DFT results

When a Ga atom (bonded to 4 O; 3.00 Å from the defect) at interstitial H (charge -1; as H on metal; nearest metals Zn at 1.6 Å, Ga at 2.2 Å, Ga at 2.6 Å, Ga at 3.0 Å and Zn at 3.1 Å) in amorphous mixed oxide of indium, gallium and zinc in the atomic proportions 1:1:4 is calculated with HSE06 on r²SCAN geometries (remark: such values missed their lab check; a learned potential made the glass; usually not the lowest form at this charge; includes a lasting rearrangement of the glass), the quadrupole interaction constant C_Q of the ⁷¹Ga nucleus is -22.1 MHz. When the elementary step CH₂CHCHCH₂* + O* → CH₂CHCHCH* + OH* on Ir(100) is calculated with rev-vdW-DF2, the dTS(C-H), breaking bond is 1.47 angstrom, the hydrogen-oxygen distance in the activated complex (bond being formed) is 1.14 angstrom, the magnitude of the imaginary frequency at the transition state in the rigid-slab approximation is 892 cm-1, the net Bader charge of the adsorbate at the transition state is -0.83 e and the ΔZPE‡ (forward) is -0.21 eV. When InGaZnO4 (R3m) with As on 11.1% of the Zn sites (1.4×10²¹ cm⁻³) (crystal with Ga and Zn in separate layers, periodic array of neutral dopants, at the undoped r2SCAN lattice, site symmetry 1, no spin-orbit coupling) is calculated with HSE06 on r²SCAN geometries (remark: not checked against measurements; another form is close in energy, and other methods may prefer it; one dopant per cell can't show mixed charge states), the number of free electrons per dopant atom is 1. We ran r²SCAN+rVV10//rev-vdW-DF2 on molecularly adsorbed 1,3-cyclopentadiene on Rh(100) (remark: the same calculation in rev-vdW-DF2 missed its lab check on binding energies) and found that its harmonic Gibbs free energy of adsorption at 10 Pa and 200 °C is -1.73 eV, its harmonic Gibbs free energy of adsorption at 10 Pa and 300 °C is -1.45 eV and its harmonic Gibbs free energy of adsorption at 10 Pa and 400 °C is -1.18 eV. When vacancy-compensated Lu-doped Pca2₁ HfO₂, Lu on 6.25% of cation sites and vacancies on 1.56% of O sites ((111) film, +2% biaxial strain, Hf₃₀Lu₂O₆₃ SQS cell, homogeneous polarization switching with polar and spacer layers interchanged) is calculated with PBEsol (remark: not checked against measurements), the ΔE between final and initial polarization states, E_final − E_initial, with dopants kept on their original sites is 6.8 meV per formula unit and the Ps along c (ΔP/2) is 44.0 μC cm⁻². We ran harmonic transition-state theory on RPBE//rev-vdW-DF2 on the Ni(NO)* → Ni* + NO* step on aluminum-terminated NiAl(100) and found that its log10 of the forward rate coefficient in s⁻¹ at 200 °C is 1.9, its log10 of the forward rate coefficient in s⁻¹ at 300 °C is 3.7, its log10 of the forward rate coefficient in s⁻¹ at 400 °C is 5.1 and its log10 of the reverse rate coefficient in s⁻¹ per surface site at 300 °C, for unit coverages of the reacting species is -3.4. We ran r²SCAN+rVV10 on Ru 2-atom cluster supported on TiN(111) with a complete NH layer occupying the next layer of N sites (most stable configuration found, no reaction with the surface) (remark: this method missed its lab check; the intact adatom is only metastable; rests on an intact structure that is metastable against reacting with the surface; an idealized termination) and found that its energy gain per atom on clustering of isolated adatoms (positive if clustering is favourable) is -0.13 eV and its single-atom removal energy, referenced to an isolated adatom on the surface is -0.25 eV. We ran PBEsol ΔSCF on r²SCAN+rVV10 geometries on a C atom (bonded to H and 2 C; one of 4 alike) of intact adsorbed benzotriazole on CoSi₂(111) without adsorbates, its outer trilayer consisting of one Co plane between two Si planes (surface concentration Γ = 0.91 nm⁻²) (remark: its lab check passed, but had no case like this) and found that its EB(C 1s) (EF = 0, calibrated to one experimental line) is 284.66 eV.